Computed values

At the HSE06 hybrid DFT level, monoclinic lithium gold sulfide LiAuS₂(110) surface (space group C2/m) (12.6 Å film) shows an electron affinity χ of 4.32 eV.
At the r2SCAN meta-GGA level, the (110) surface of Al2GeSe (space group I-42d) (4.1 Å film) shows an electron affinity χ of 3.70 eV.
At the r2SCAN meta-GGA level, orthorhombic calcium lead antimonide Ca₂₀PbSb₁₁ (space group Amm2) shows a lattice parameter a of 13.96 Å, a b-axis length of 15.76 Å and a lattice parameter c of 9.079 Å.
According to r2SCAN meta-GGA, a Pb(In) center in orthorhombic In₂MnTeO₈ (space group Cmmm) (1 in 4) has an energy of substitution of 2.62 eV.
At the r2SCAN meta-GGA level, NiAs-type PtSn (space group P63/mmc) shows a lattice parameter a of 4.137 Å and a lattice parameter c of 5.477 Å. Experiment gives it a = 4.111, c = 5.439 Å (NiAs type (B8), X-ray diffraction).
According to BLYP, tetragonal calcium rhodium nitride CaRhN (space group P4/mmm) (remark: doubtful: it includes the strain energy of another functional's geometry) has a formation enthalpy of -0.86 eV per atom.
At the r2SCAN meta-GGA level, orthorhombic nickel platinum aluminum silicide Ni₂Pt₂AlSi₇ (space group Fmm2) shows a crystal density of 6.976 g/cm³, an average nearest-neighbour interatomic distance of 2.372 Å, a lattice parameter a of 7.808 Å, a b-axis length of 7.826 Å, a lattice parameter c of 11.39 Å and an average nearest-neighbor distance around Al (CN = 10) of 2.652 Å.
At the TM level, trigonal sodium strontium oxide Na₂SrO₂(11-20) surface (space group P-3m1) (7.5 Å film) (remark: doubtful: it includes the strain energy of another functional's geometry) shows a surface energy σ of 0.97 J m-2.
At the r2SCAN meta-GGA level, tetragonal Ti-Nb-Zn compound Ti₄Nb₄Zn(100) surface (space group I4/mmm) (14.0 Å film) shows a surface energy σ of 2.17 J m-2.
At the HSE06 hybrid DFT level, the (001) surface of BeP2 (space group P21/c) (3.4 Å film) shows a computed band gap Eg of 1.44 eV.
According to r2SCAN meta-GGA, a neutral Ni(Ge) center in hexagonal nickel germanide Ni₃Ge (space group P6₃/mmc) (24-atom cell) (remark: doubtful) has a net spin magnetization integrated over the cell of 3.139 μB.
According to HSE06 hybrid DFT, a neutral V(Hf) center (site 2 of 3) in monoclinic ordered Hf₀.₆Zr₀.₄N (space group Cm) (30-atom cell, from the pure elements) (remark: doubtful: it includes the strain energy of another functional's geometry) has a formation enthalpy of 2.87 eV.
At the PET-OMAD-S (machine-learned potential) level, a neutral V(Se) center in tetragonal Pb₃S₂Se (space group P4/mmm) (24-atom cell, from the pure elements) shows a formation enthalpy of 1.82 eV.
According to DFT-LDA, orthorhombic ordered Hf₀.₅Ti₁.₅Pt₃ (space group Amm2) (remark: doubtful: it includes the strain energy of another functional's geometry) has a formation enthalpy of -0.97 eV per atom.
According to r2SCAN meta-GGA, a slab cut parallel to the (001) plane of Sc-Ga-Sn compound Sc₂GaSn₃ (about 8 Å thick (on the ordered crystal's own axes), with Al for the outermost Sn) has a WF of 3.57 eV.
According to MACE-MPA-0 (machine-learned potential), rhombohedral HCoO₂(11-20) surface (space group R-3m) (11.4 Å film) has a surface energy σ of 1.22 J m-2.